Calculated properties

Formula, Space group, Theory, Remark, Magnetic moment per atom [μ_B/atom]
cubic Nb-Ni compound NbNi2, #227, r2SCAN, -, 0.47
tetragonal Pm-Au-Zn compound PmAu5Zn, #129, r2SCAN, 4f moments left out, 0.00
monoclinic yttrium cobalt manganese oxide Y2CoMnO6, #14, r2SCAN, -, 0.00
PO2, Cm, r2SCAN+rVV10, -, 0.00
tetragonal silver zinc vanadium sulfide AgZnVS4, #82, r2SCAN+rVV10, -, 0.00
tetragonal RhSbS4, #109, r2SCAN, -, 0.00
rhombohedral manganese cobalt copper antimonide Mn2CoCuSb2, #160, r2SCAN, -, 1.34
CsLi4F5, I41/amd, r2SCAN+rVV10, -, 0.00